First-principles data

crystal, symmetry, case, theory, remark, result
Na3Ca2BiO6, Fddd, -, r²SCAN, -, "centre of the most intense infrared absorption band 338 cm⁻¹; integrated intensity of the strongest infrared absorption band 1398 km/mol; IR intensity summed over all modes 5942 km/mol; ω_LO,max 561 cm⁻¹"
ordered Ba₀.₅Sr₀.₅BiO₃, #4, n-type conduction, r2SCAN + SOC, "The undoped crystal's own electrons and holes change the coefficient by 10 μV/K or more up to 10¹⁸ per cm³ at 600 K and up to 10¹⁹ at 900 K, and the second set's often at heavier doping and lower temperature too. Those values hang on the gap, and on giving electrons and holes the same relaxation time. r2SCAN usually makes a gap too narrow. HSE06 gives these bands a gap of 1.00 eV", S at carrier concentration 1e+18 cm⁻³ and T = 300 K -373 uV/K; S at carrier concentration 1e+19 cm⁻³ and T = 300 K -190 uV/K; S at carrier concentration 1e+20 cm⁻³ and T = 300 K -82 uV/K; S at carrier concentration 1e+21 cm⁻³ and T = 300 K -33 uV/K
SrCuV2O7, Pnma, -, r2SCAN and HSE06, -, "centre of the most intense infrared absorption band 763 cm⁻¹; integrated intensity of the strongest infrared absorption band 3001 km/mol; IR intensity summed over all modes 8600 km/mol; ω_LO,max 1057 cm⁻¹"
AgSnSbS₄, #74, -, HSE06 + SOC, -, intrinsic carrier conc. (T = 300 K) 7.3e+15 cm^-3; intrinsic carrier conc. (T = 600 K) 1.3e+18 cm^-3; intrinsic carrier conc. (T = 900 K) 9.4e+18 cm^-3